{"formula": "manganese aluminum (MnAl)", "sg": "P4/mmm, #123", "xc": "mBEEF", "calculated band gap [eV]": 0.0}
{"formula": "Sr2Pd4P3Sb", "sg": "P-4m2", "case": "neutral Pd vacancy (site 3 of 3), 30-atom cell, from the pure elements", "xc": "HSE06", "remark": "doubtful: it includes the strain energy of another functional's geometry", "E_f [eV]": 1.1}
{"formula": "CoGe2", "sg": "C2/m", "case": "(100) surface, 14.4 Å film", "xc": "r2SCAN+rVV10", "work function [eV]": 4.7}
{"formula": "Y2NiF8", "sg": "C2/m, #12", "case": "(1 1 0) surface plane, film thickness 5.5 Å", "xc": "HSE06", "E_vac − E_CBM [eV]": 1.7}
{"formula": "Ba2AuGa3Al4", "sg": "P-4m2, #115", "xc": "HISS", "N(E) within ~0.4 eV of E_F [states/eV per atom]": 0.285}
{"formula": "RaGaAs", "sg": "P3m1, #156", "case": "(11-20) surface plane, film thickness 6.5 Å", "xc": "PBEsol", "ionization energy [eV]": 3.0}
{"formula": "wolframite-type magnesium molybdate", "case": "lead on the molybdenum site (Pb_Mo), 1-in-4 replacement", "xc": "HSE06", "remark": "doubtful: it includes the strain energy of another functional's geometry", "ΔE_sub [eV]": 8.9}
{"formula": "CdZnS2", "sg": "Cm", "case": "(010) surface, 9.8 Å film", "xc": "HSE06", "average nearest-neighbor distance ⟨d_NN⟩ [angstrom]": 2.362, "film thickness (nucleus to nucleus) [angstrom]": 8.360, "minimum atomic pair distance r_min [angstrom]": 2.262}
{"formula": "YbH2O2Cl", "sg": "P21/m, #11", "case": "(0 1 0) surface plane, film thickness 3.5 Å", "xc": "HSE06", "remark": "doubtful: it includes the strain energy of another functional's geometry", "surface energy [J/m2]": 0.2}
{"formula": "ordered GaAs0.125Sb0.875", "sg": "Amm2, #38", "xc": "r²SCAN", "lattice parameter a [angstrom]": 4.304, "b-axis lattice constant [angstrom]": 17.18, "c-axis lattice parameter [angstrom]": 12.13}
{"formula": "TaTe4I", "sg": "P-1, #2", "case": "2D sheet, 2 ML", "xc": "rVV10", "ionization energy [eV]": 5.2}
{"formula": "Rh2Al2Ge", "sg": "P-3m1", "xc": "HISS", "atomic volume [Å^3/atom]": 15}
{"formula": "TaNi2Te2", "sg": "Pnma, #62", "xc": "HSE06+D3(BJ)", "N(E) within ~0.4 eV of E_F [states/eV per atom]": 0.345}
{"formula": "A15 Nb3Pt", "sg": "Pm-3n", "case": "Sr substituting for Nb, 1 in 24", "xc": "PET-MAD-S 1.6 (machine-learned potential)", "ΔE_sub [eV]": 2.9}
{"formula": "MoZnInF6", "sg": "P312, #149", "case": "(11-20) surface plane, film thickness 5.5 Å", "xc": "r2SCAN+rVV10", "largest local spin magnetic moment μ_spin [Bohr magnetons]": 1.825}
{"formula": "Ag2CdSiS4", "sg": "I-42m", "xc": "PET-MAD-S 1.6 (machine-learned potential)", "C44 [GPa]": 21.18, "Voigt-Reuss-Hill Poisson ratio ν_VRH": 0.372, "longitudinal wave speed c_L in a polycrystal [km s⁻¹]": 4.270, "transverse elastic wave velocity in the polycrystal [km s⁻¹]": 1.930, "Debye temperature from elastic constants [K]": 230.2}